First-principles data

According to TM, orthorhombic Ca2CdCuO4 (Cmmm, #65) (remark: doubtful: it includes the strain energy of another functional's geometry) has a ΔHf of -1.83 eV atom⁻¹.
At the PET-OMAD-S (machine-learned potential) level, trigonal TiMo5 (P-3m1, #164) shows a ΔHf of -0.10 eV atom⁻¹.
According to PBEsol, ZnSnGeO5 (C2/c) has a ΔHf of -1.63 eV atom⁻¹.
At the r2SCAN level, orthorhombic NiAu2 (Cmmm, #65) shows a ΔHf of 0.12 eV atom⁻¹.